N_O point defect close to the interface of amorphous SiO2 on amorphous InGaZnO4, at a depth of 2.5 Å in amorphous InGaZnO4 from interface 1, with 1 Ga, 1 In and 1 Zn nearest neighbors by DFT-r2SCAN (remark: one site in one model; a metastable level in HSE06; the glass itself may hold the carrier; the same calculation in HSE06 missed its lab check) -> 0/-1 trap level above the valence band edge of amorphous InGaZnO4 0.88 eV